Calculated properties

With r2SCAN+rVV10//rev-vdW-DF2, we obtain for CH3C(CH2)N adsorbed on Si-terminated NiSi2(111) (remark: the same calculation in rev-vdW-DF2 missed its lab check) a formation energy (against CH4(g), NH3(g) and H2(g)) of 2.82 eV.
Calculations on an O atom (bonded to 3 In and 1 Zn at 1.98 to 2.35 Å) in amorphous InGaZnO4 (cooled at 270 K/ps) (defect-free, quenched sample 2) with DFT (r2SCAN) (remark: such values missed their lab check; a learned potential made the glass) yield a quadrupole coupling C_Q of ¹⁷O of 2.76 MHz and a field-gradient asymmetry η of 0.88.
Calculations on the reaction O-H* + Ti(NMe2)4 → O-Ti(NMe2)3* + HNMe2 (Ti(NMe2)4 = tetrakis(dimethylamido)titanium) on model native oxide of Cu: Cu₂O(100), bridging OH coverage 5.6 per nm² (1.43 nm² supercell) with r2SCAN+rVV10 (remark: not checked against measurements) yield a reaction energy (from the separated reactants to the adsorbed products) of -1.79 eV, a reaction energy (from the separated reactants to the separated products) of -1.67 eV and a desorption energy of the gaseous product of 0.12 eV.
Calculations on gaseous POBr (name: bromooxophosphorus) with ωB97M-V//ωB97X-D3(BJ) yield a P 3p share of the extra electron's orbital in the relaxed anion of 68 %, a O 2p share of the extra electron's orbital in the relaxed anion of 23 %, a Br 4p share of the extra electron's orbital in the relaxed anion of 5 % and a root-mean-square radius of the extra electron's orbital in the relaxed anion of 1.7 Å.
With r2SCAN+rVV10//rev-vdW-DF2, we obtain for c-[C(CHC)CHCHCHCH]* + O* → c-[C(CC)CHCHCHCH]* + OH* on Mo(110) (remark: not checked against measurements) a reaction energy (each species adsorbed separately) of 0.90 eV.
With r2SCAN+rVV10, we obtain for MoO2Cl2 adsorbed on a full inhibitor layer of acetic acid (bound by AcOH + NH2* → C2H3O2* + NH3; 4.3 per nm²) on amorphous Si₃N₄ surface with 4.3 NH₂ nm⁻² and 4.3 NH nm⁻² (1.16 nm² supercell) (remark: not checked against measurements; one patch of a glass that a learned potential made; the slab has a lower form) a molecular adsorption energy (negative if bound) of -1.01 eV.
Calculations on the reaction In (adatom) + Al (top layer) → In (top layer) + Al (adatom) (incorporation of an adatom) on clean (101̄0)-oriented AlN surface (1.23 nm² surface cell) with r2SCAN+rVV10 (remark: includes a rearrangement of the surface) yield a mean length of the In atom's bonds to the host (in the top layer) of 2.51 Å.
Calculations on V_B in h-BN (at the measured lattice, charge -1, spin 1, about D3h symmetry, nucleus: B with 3 N at 1.44 to 1.45 Å, 3.77 Å from the atom with the most spin, mean of 6 alike) with hybrid DFT (HSE06) yield a quadrupole coupling eQVzz/h of ¹¹B of 3.70 MHz, a field-gradient asymmetry η of 0.07, a net spin on the atom (in its Voronoi cell) of 0.004 electrons, a net s spin on the atom (in its PAW sphere) of 0.001 electrons and a net p spin on the atom (in its PAW sphere) of 0.002 electrons.
Calculations on a free-standing (001) film of 10 cation layers cut from rutile (P42/mnm) SnO2 (bare) with r2SCAN+rVV10 (remark: not checked against measurements) yield a spacing between cation layers 1 and 2 (counted from the surface, mean of both faces) of 1.267 Å, a spacing between cation layers 2 and 3 (counted from the surface, mean of both faces) of 1.812 Å, a spacing between cation layers 3 and 4 (counted from the surface, mean of both faces) of 1.479 Å, a spacing between cation layers 4 and 5 (counted from the surface, mean of both faces) of 1.687 Å and a spacing between cation layers 5 and 6 (counted from the surface, mean of both faces) of 1.527 Å.
With scalar-relativistic LDA, we obtain for a free pair of neutral potassium and lutetium atoms (zero of energy at infinitely separated atoms, lowest electronic state obtained) (remark: not checked against measurements) an interaction energy (1.3 Å apart) of 41.35 eV, an interaction energy (1.4 Å apart) of 28.71 eV, an interaction energy (1.5 Å apart) of 20.00 eV, an interaction energy (1.6 Å apart) of 13.97 eV, an interaction energy (1.8 Å apart) of 6.897 eV and an interaction energy (2 Å apart) of 3.472 eV.
Calculations on gaseous Cr(OH)2 (name: dihydroxochromium) with ωB97X-D3(BJ) yield a Cr-O distance (center to ligand) of 1.811 Å and a O-Cr-O angle of 147 degrees.
Calculations on the dissociation of an isolated LaOBr molecule into LaO and Br⁻ upon capture of a free electron with ωB97M-V//ωB97X-D3(BJ) (remark: not checked against measurements) yield a thermochemical threshold energy at 0 K of 1.09 eV.